Computed values

Calculations on germanium incorporated on the aluminum sublattice (GeAl) in alpha-alumina (charge -2, spin 1/2, about C3 symmetry, nucleus: Al with 6 O at 1.84 to 2.00 Å, 4.52 Å from the atom with the most spin, mean of 3 alike) with HSE06 (remark: this charge is never the stable one; the isotropic part lacks core polarization) yield a principal ²⁷Al hyperfine value (smallest in size) of 5.38 MHz, a principal ²⁷Al hyperfine value (middle in size) of 5.61 MHz and a principal ²⁷Al hyperfine value (largest in size) of 7.22 MHz.